With hybrid DFT (HSE06), we obtain for Ag on the Pd site (site 2 of 4) in Pd9Au2Zn intermetallic [P4/mmm, no. 123] (1 in 36) a density of states within about 0.4 eV of the Fermi energy of 0.691 states/eV per atom.
Calculations on the barium strontium indium phosphide Ba3SrIn4P4 [I4mm, no. 107] with SCAN+rVV10 yield a density of states within about 0.4 eV of the Fermi energy of 0.290 states/eV per atom.
Calculations on Pd substituting for Ag in La3Rh2Ag2Ge4 [Immm] (1 in 6) with DFT (PBEsol) (remark: doubtful: it relaxed to a cell whose proportions differ from the given one's by over 8%) yield a density of states within about 0.4 eV of the Fermi energy of 0.602 states/eV per atom.
Calculations on Cd on the Ir site (next to 3 Ir and 7 Si) in iridium silicide Ir4Si5 [P21/m, no. 11] (1 in 16) with hybrid DFT (HSE06) yield a density of states within about 0.4 eV of the Fermi energy of 0.112 states/eV per atom.
Calculations on P on the N site (next to 4 Hf and 2 Zr) in hafnium zirconium niobium nitride Hf2Zr2NbN5 [I4mm, no. 107] (1 in 25) with HSE12s yield a density of states within about 0.4 eV of the Fermi energy of 0.257 states/eV per atom.
With DFT (r2SCAN), we obtain for Sn on the Ga site (site 4 of 6) in Ga6N3As2Sb [Cm, no. 8] (1 in 18) a density of states within about 0.4 eV of the Fermi energy of 0.050 states/eV per atom.
Calculations on a neutral Au vacancy in PdNiAuIn [Pmmm] (32-atom cell) with DFT (r2SCAN) yield a density of states within about 0.4 eV of the Fermi energy of 0.489 states/eV per atom.
With DFT (PBEsol), we obtain for the vanadium boride V3B2 [Cmcm, no. 63] a density of states within about 0.4 eV of the Fermi energy of 0.593 states/eV per atom, a G_Hill of 97.40 GPa, an isotropic Young's modulus in the Voigt–Reuss–Hill (VRH) scheme of 256.2 GPa, a frequency of the highest optical mode at Γ in the computed cell of 817.3 cm⁻¹, a VRH Poisson's ratio of 0.315 and a longitudinal sound speed in the polycrystalline material of 8.008 km/s.
Calculations on AuCu2Sn3 [P63/mmc] with DFT (PBEsol) yield a density of states within about 0.4 eV of the Fermi energy of 0.321 states/eV per atom.
Calculations on the platinum aluminum silicide PtAl4Si [P4/mmm, no. 123] with LAK yield a density of states within about 0.4 eV of the Fermi energy of 0.261 states/eV per atom.
With hybrid DFT (HSE06), we obtain for Rh on the Pd site in delafossite CoPdO2 (1 in 7) a density of states within about 0.4 eV of the Fermi energy of 0.084 states/eV per atom.
Calculations on Ge2BiInTe5 [P3m1, no. 156] with r2SCAN+rVV10 yield a density of states within about 0.4 eV of the Fermi energy of 0.274 states/eV per atom.
Calculations on the lanthanum cobalt platinum silicide LaCo2Pt2Si [Cmmm, no. 65] with DFT (r2SCAN) yield a density of states within about 0.4 eV of the Fermi energy of 0.750 states/eV per atom, an electron spin polarization in an energy window around E_F of -48.54 % and a highest spin magnetic moment among all atomic sites of 1.330 μ_B.
With DFT (PBEsol), we obtain for a neutral C interstitial in iron silicide Fe13Si3 [Pm-3m, no. 221] (32-atom cell) a density of states within about 0.4 eV of the Fermi energy of 0.852 states/eV per atom, an electron spin polarization in an energy window around E_F of 12.84 %, a total magnetic moment per cell of 44.47 μ_B and a highest spin magnetic moment among all atomic sites of 2.533 μ_B.
With SG4, we obtain for Al on the Pt site in Y2PtAg intermetallic [P4/mmm, no. 123] (1 in 8) a density of states within about 0.4 eV of the Fermi energy of 0.678 states/eV per atom.
With DFT-LDA, we obtain for Cu on the Ir site (site 2 of 5) in Ru9Ir5 intermetallic [P3m1, no. 156] (20% Cu) a density of states within about 0.4 eV of the Fermi energy of 0.862 states/eV per atom.